compound & case & theory & remark & result \\
\hline
freestanding (110)-oriented tetragonal ZrO$_{2}$ (P42/nmc) thin film with a thickness of 6 cation layers & indices defined for lattice constants 3.6, 3.6, 5.2 Å, nothing adsorbed & r²SCAN+rVV10 & not checked against measurements; it may have no barrier to the lower form; only metastable; the k-mesh can miss a band edge & ionisation energy (mean of both faces) 7.42 eV; electron affinity E$_{vac}$ − E$_{C}$ (avg. of both sides) 3.80 eV; theoretical energy band gap (counting any surface states) 3.62 eV \\
M-phase (P21/c) HfO$_{2}$ (111) film with 5 layers of metal ions and vacuum on both sides & 4 H$_{2}$O adsorbed on each surface per 49 Å² cell & one-shot HSE06 on r²SCAN+rVV10 orbitals and geometries & this method missed its lab check; sensitive to the arrangement of H; the k-mesh can miss a band edge & ionisation energy from the bulk band edge (mean of both faces) 7.04 eV \\
a free-standing (101) film of 5 cation layers cut from tetragonal (P42/nmc) Hf0.5Zr0.5O2 & indexed on a 3.6 × 3.6 × 5.2 Å cell, Hf and Zr in alternate planes, at +3% biaxial strain, bare & one-shot HSE06 on r²SCAN+rVV10 orbitals and geometries & not checked against measurements; it may have no barrier to the lower form; only metastable; the k-mesh can miss a band edge & ionisation energy of the positively polarised face 7.60 eV; ionization potential (IP) of the negative polar face 7.71 eV; EA (positive polar face) 2.18 eV; EA (negative polar face) 2.29 eV; theoretical energy band gap (counting any surface states) 5.42 eV \\